non-crystalline InGaZnO4, In atom (bonded to 4 O; to 5 O without the defect; 2.97 Å from the defect) at interstitial H (charge +1; as a hydroxyl; nearest metals Zn at 2.2 Å, Zn at 2.4 Å, Zn at 2.7 Å, In at 2.7 Å and In at 2.9 Å); r2SCAN (remark: not checked against measurements; a learned potential made the glass; without the cell's charged background, about 0.2 eV higher per unit of positive charge; with the core hole its sign may differ); In 1s binding energy shift without final-state effects, relative to the In average in the defect-free film: -0.27 eV; ΔEB(In 1s, initial state) with respect to the same site in the defect-free cell: 0.06 eV
non-crystalline In–Ga–Zn oxide with [In]:[Ga]:[Zn] = 3:1:2, In atom (bonded to 6 O; 2.75 Å from the defect) at interstitial H (charge +1; as a hydroxyl; nearest metals In at 2.4 Å, In at 2.6 Å, In at 2.8 Å, In at 2.9 Å and In at 3.4 Å); r2SCAN (remark: not checked against measurements; a learned potential made the glass; without the cell's charged background, about 0.2 eV higher per unit of positive charge; with the core hole its sign may differ); In 1s binding energy shift without final-state effects, relative to the In average in the defect-free film: 0.17 eV; ΔEB(In 1s, initial state) with respect to the same site in the defect-free cell: -0.09 eV
non-crystalline In–Ga–Zn oxide with [In]:[Ga]:[Zn] = 3:2:1, In atom (bonded to 6 O; 3.53 Å from the defect) at an O vacancy (charge +2; the missing O was bonded to 2 In, 1 Ga and 1 Zn; nearest metals Zn at 2.5 Å, In at 2.8 Å, Ga at 2.8 Å, In at 3.3 Å and In at 3.5 Å); r2SCAN (remark: not checked against measurements; a learned potential made the glass; includes a lasting rearrangement of the glass; without the cell's charged background, about 0.2 eV higher per unit of positive charge; with the core hole its sign may differ); In 1s binding energy shift without final-state effects, relative to the In average in the defect-free film: -0.29 eV; ΔEB(In 1s, initial state) with respect to the same site in the defect-free cell: 0.03 eV
amorphous In-Ga-Zn oxide (In:Ga:Zn = 5:1:3), In atom (bonded to 6 O; 3.68 Å from the defect) at interstitial H (charge +1; as a hydroxyl; nearest metals Zn at 2.4 Å, In at 2.6 Å, Ga at 2.6 Å, In at 2.8 Å and In at 3.1 Å); r2SCAN (remark: not checked against measurements; a learned potential made the glass; without the cell's charged background, about 0.2 eV higher per unit of positive charge; with the core hole its sign may differ); In 1s binding energy shift without final-state effects, relative to the In average in the defect-free film: -0.13 eV; ΔEB(In 1s, initial state) with respect to the same site in the defect-free cell: -0.06 eV
non-crystalline In–Ga–Zn oxide with [In]:[Ga]:[Zn] = 2:1:1, In atom (neighbours O at 2.00, 2.03, 2.09 and 2.12 Å; nearest metal In at 3.16 Å; 2.61 Å from the defect) at an O vacancy (charge +2; the missing O was bonded to 3 In and 1 Zn; nearest metals In at 2.4 Å, Zn at 2.5 Å, In at 2.6 Å, In at 2.6 Å and In at 3.4 Å); r2SCAN (remark: not checked against measurements; a learned potential made the glass; without the cell's charged background, about 0.2 eV higher per unit of positive charge; with the core hole its sign may differ); In 1s binding energy shift without final-state effects, relative to the In average in the defect-free film: 0.71 eV; ΔEB(In 1s, initial state) with respect to the same site in the defect-free cell: 0.44 eV
non-crystalline In–Ga–Zn oxide with [In]:[Ga]:[Zn] = 4:1:1, In atom (bonded to 5 O; 3.24 Å from the defect) at an O vacancy holding two H (charge 0; as two H on metals; the missing O was bonded to 2 In, 1 Ga and 1 Zn; nearest metals Ga at 2.0 Å, In at 2.4 Å, Zn at 2.4 Å, In at 2.5 Å and In at 3.2 Å); r2SCAN (remark: not checked against measurements; a learned potential made the glass; with the core hole its sign may differ); In 1s binding energy shift without final-state effects, relative to the In average in the defect-free film: -0.17 eV; ΔEB(In 1s, initial state) with respect to the same site in the defect-free cell: -0.37 eV
amorphous In-Ga oxide (In:Ga = 2:1), In atom (bonded to 5 O; to 6 O without the defect; 3.60 Å from the defect) at an O vacancy (charge +2; the missing O was bonded to 1 In and 2 Ga; nearest metals Ga at 2.1 Å, In at 2.4 Å, Ga at 2.6 Å, In at 3.3 Å and In at 3.3 Å); r2SCAN (remark: not checked against measurements; a learned potential made the glass; without the cell's charged background, about 0.2 eV higher per unit of positive charge; with the core hole its sign may differ); In 1s binding energy shift without final-state effects, relative to the In average in the defect-free film: 0.35 eV; ΔEB(In 1s, initial state) with respect to the same site in the defect-free cell: -0.03 eV
amorphous In-Ga-Zn oxide (In:Ga:Zn = 4:2:3), In atom (bonded to 5 O and 1 H; to 6 O without the defect; 2.16 Å from the defect) at an O vacancy holding two H (charge 0; as two H on metals; the missing O was bonded to 4 In; nearest metals In at 2.1 Å, In at 2.2 Å, In at 2.6 Å, In at 2.6 Å and In at 3.3 Å); r2SCAN (remark: not checked against measurements; a learned potential made the glass; with the core hole its sign may differ); In 1s binding energy shift without final-state effects, relative to the In average in the defect-free film: -0.31 eV; ΔEB(In 1s, initial state) with respect to the same site in the defect-free cell: 0.43 eV